Computed values

compound & space group & theory & heat of formation [eV atom⁻¹] \\
\hline
silver palladium fluoride AgPdF₄ & C2/m & r²SCAN & -1.40 \\
CaTcO3 & Pnma & r²SCAN & -2.43 \\
Sb2 Se1 Te2 & R3m & r2SCAN+rVV10 & -0.16 \\
magnesium chromium nitride Mg₃CrN₄ & Pmn2₁ & r²SCAN & -0.88 \\